## oxygen vacancy in amorphous InGaZnO₄ (cooling rate 270 K/ps), independent structural model 5 with 168 atoms
HSE06 hybrid DFT results
remark: a learned potential made the glass; not checked against measurements; the RPA puts such levels lower in energy; corrected for the glass's own relaxation
E_CBM − ε(+2/0), each charge state in its own ground-state site: 0.20 eV